Calculated properties

PET-OMAD-S (machine-learned potential) gives AlBiIn3P3 (space group Pm) a K_0 of 56 GPa.
DFT-PBEsol gives Ga2LaMg5 (space group Immm) an average DOS within approximately ±0.2 eV of the Fermi level of 0.405 states/eV per atom.
r2SCAN+D3(BJ) predicts that Hf2Se7TeZr2 (space group Cm) (ε_[001] = +2%, uniaxial) has a longest center-to-vertex distance in the Zr coordination polyhedron of 2.895 Å and an avg. transverse strain ε_T of -0.374 %.
PET-OMat-S (machine-learned potential) gives Os5Ir (space group Amm2) a heat of formation of -0.01 eV atom⁻¹.
DFT-r2SCAN gives Mg2AuAlTe4 (space group I-42m) a calculated E_g of 1.66 eV.
DFT-PBEsol gives MoN4Ti3 (space group R-3m) ((0001)-plane biaxial strain: +2%) an average DOS within approximately ±0.2 eV of the Fermi level of 0.476 states/eV per atom, an energy difference ΔE with respect to the unstrained lattice of 11.04 meV per atom and a mean in-plane stress σ_∥ (positive = tensile) of 9.467 GPa.
DFT-PBEsol predicts that AlCu2 (space group I4/mmm) (fixed Ni2Al cell) has an average DOS within approximately ±0.2 eV of the Fermi level of 0.232 states/eV per atom, a ⟨v_F⟩ of 11.07 10⁵ m/s, a single-crystal elastic constant C11 of 256.4 GPa, a single-crystal elastic constant C12 of 193.5 GPa, a single-crystal elastic constant C13 of 209.4 GPa and a single-crystal elastic constant C33 of 191.8 GPa.
DFT-HSE06 predicts that NaSnF2I (space group P21/m) has a cell volume per atom of 23.7 Å^3/atom.